Simulation summary

crystal & symmetry & theory & result \\
\hline
rhombohedral Cr$_{2}$Pd$_{2}$C & R$\bar{3}$m, rhombohedral & DFT (r2SCAN) & states at the Fermi level per eV per atom of its element (Cr 3d) 1.07; states at the Fermi level per eV per atom of its element (Pd 4d) 0.51; states at the Fermi level per eV per atom of its element (C 2p) 0.098 \\
CsRbCu2ZrSe4 & P2 & r²SCAN+rVV10 & mean Bader basin volume (Cs) 35.0 Å³; mean Bader basin volume (Rb) 28.1 Å³; mean Bader basin volume (Cu) 15.8 Å³; mean Bader basin volume (Zr) 14.7 Å³; mean Bader basin volume (Se) 34.0 Å³ \\
trigonal HfTa$_{3}$C$_{2}$ & P$\bar{3}$m1, trigonal & DFT (r2SCAN) & colour CIELAB (L*) 74; colour CIELAB (a*) 1; colour CIELAB (b*) 3; colour CIELAB (C*) 3 \\
orthorhombic Na$_{2}$NiSe$_{2}$ & Cmc2$_{1}$, orthorhombic & DFT (r2SCAN) & volume 21.2 Å³/atom \\
hexagonal Hg$_{2}$Tl$_{6}$Sb & P$\bar{6}$2m, hexagonal & DFT (r2SCAN) & unscreened plasma energy of free electrons 4.03 eV; least unscreened plasma energy over polarisations 3.51 eV; lowest plasmon 10.11 eV; plasmonic quality −ε1/ε2 at 633 nm 0.15; sunlight absorbed by an opaque piece 33 %; daylight through a 10 nm film 16 % \\
rhombohedral Tl$_{8}$PaSe$_{6}$ & R$\bar{3}$, rhombohedral & r²SCAN+rVV10 & electron mass (in the ab plane) 0.37 m_e; electron mass (along c) 0.54 m_e \\
orthorhombic Sc$_{4}$CBiSb & Cmcm, orthorhombic & DFT (r2SCAN) & electrons per atom (filled shells, Sc 3d) 1.9; band centre from the Fermi level (filled shells, Sc 3d) -2.54 eV; electrons per atom (filled shells, C 2p) 3.5; band centre from the Fermi level (filled shells, C 2p) -3.20 eV; electrons per atom (filled shells, Bi 6s) 1.7; band centre from the Fermi level (filled shells, Bi 6s) -11.82 eV \\
monoclinic CsPO$_{2}$S & P2$_{1}$/c, monoclinic & DFT (r2SCAN) & hole mass (along b) 28 m_e; hole mass (at 4° from the normal to the ab plane) 40 m_e \\